First-principles data

Q: What does r2SCAN give for Br_O (site 1 of 2) in paramelaconite (Cu4O3) (1 in every 12 substituted)?
A: The lattice constant a is 6.025 Å, the lattice constant c is 9.931 Å, the mean distance from the doped site to its 4 nearest neighbours is 2.509 Å and the change in volume per atom is 8.501 %.

Q: What does r2SCAN give for As substituting for P in Sr2Pd4PSb3 (space group P-4m2) (1 in 4)?
A: The lattice constant a is 4.612 Å, the lattice constant c is 10.51 Å, the mean distance from the doped site to its 4 nearest neighbours is 2.714 Å and the change in volume per atom is 0.438 %.